First-principles data

GGA-PBEsol gives the band of the bend of SnH bonded to three Si (2 modes per cell) at the reacting site after the step AsH3(g) → AsH2* + H* (at the two atoms of one dimer (bare Si and bare Sn)) on Si(001)-2×1 surface without adsorbates (cell area 2.4 nm²) (remark: the product may have lower forms) an intensity-weighted mean harmonic frequency of 441 cm^-1.